Calculated properties

Compound, Case, Method, Remark, Initial-state O 1s binding-energy shift (relative to its element's mean in the defect-free film) [eV], Initial-state O 1s binding-energy shift (relative to the same atom without the defect) [eV]
"InGaZnO4 (amorphous, low density, 5.53 g/cm³)", "O atom (bonded to 1 Ga and 2 Zn; 2.91 Å from the defect) at an O vacancy holding two H (charge 0; as two H on metals; the missing O was bonded to 2 In and 1 Zn; nearest metals In at 2.0 Å, Zn at 2.1 Å, In at 2.1 Å, Zn at 3.6 Å and Zn at 3.6 Å)", r²SCAN, not checked against measurements; a learned potential made the glass; with the core hole its sign may differ, -0.03, 0.00